When calcite-type AlBO3 (space group R-3c) is calculated with DFT-r2SCAN, the mean linear thermal expansion at 300 K in the full quasi-harmonic approximation by r2SCAN is 5.4 10⁻⁶/K and the share of the other modes' expansion at 300 K that stiffening modes cancel, by r2SCAN is 0.0 %.
We ran r2SCAN+rVV10 on K2PtSn2 (space group Cmmm) and found that its net moment is 0.00 μB/atom.
When SrSbO2Br (space group Cmcm) is calculated with DFT-HSE06, the calculated band gap is 3.92 eV.
When Sr(BrO3)2·H2O (space group C2/c) is calculated with DFT-r2SCAN, the volume is 13.2 Å³/atom.